Computed values

Within DD-PBE0 on HSE06 geometries, Sc(Ga)–V(N) in GaN (gallium nitride) (charge +2, spin 1/2, about Cs symmetry, nucleus: Ga with 4 N at 1.92 to 1.98 Å, 6.35 Å from the atom with the most spin, mean of 2 alike) (remark: rough, as it's sensitive to the k-mesh; the isotropic part lacks core polarization) is found to have an isotropic hyperfine parameter a(⁶⁹Ga) of 20.9 MHz and a ⁶⁹Ga anisotropic hyperfine parameter b (A∥ = a + 2b) of 1.45 MHz.